DFT results

HSE06 predicts that the (11-20) surface of TiVInC (space group P63mc) (7.6 Å film) has a workfunction of 3.55 eV.

r2SCAN predicts that the (0 0 1) surface of Y3Ge2Si2 (space group C2/m, #12) (film thickness 13.4 Å) has a workfunction of 2.94 eV.

HISS predicts that the (100) surface of BaAgSi (space group Immm) (8.9 Å film) has a workfunction of 3.03 eV.

LDA predicts that the (1 0 1) surface of AlCu2Co2 (space group I4/mmm, #139) (film thickness 8.2 Å) has a workfunction of 4.27 eV.

PBEsol predicts that the (11-20) surface of RhNb4 (space group R-3m, #166) (film thickness 9.1 Å) has a workfunction of 4.46 eV.

r2SCAN+rVV10 gives the (1 0 0) surface of AlGa2MgCa (space group I-4m2, #119) (film thickness 8.5 Å) a workfunction of 3.89 eV.

r2SCAN gives the (100) surface of RuPd2NiGe2 (space group P42/nmc) (7.3 Å film) a workfunction of 4.62 eV.

PBEsol gives a (100) film of BaRhPdSb2 (about 9 Å thick (on the ordered crystal's own axes), with Ni for the outermost Rh) a workfunction of 3.83 eV.

r2SCAN gives the (0 1 0) surface of ZnAgAu6Ba2 (space group C2/m, #12) (film thickness 10.3 Å) a workfunction of 3.97 eV.

HSE06 gives I substituting for Te (site 1 of 3) in a sheet of Ta2Te3 (1 in 18) (remark: doubtful) a workfunction of 4.40 eV.

PBEsol predicts that the (0 0 1) surface of PtYbGe (space group Pnma, #62) (film thickness 14.9 Å) has a workfunction of 3.03 eV.

r2SCAN-L gives a (0001) surface slab of Y2Mg4Ca3 (thickness: approx. 10 Å, indexing: ordered cell, substitution: Na for outermost Ca) a workfunction of 2.69 eV.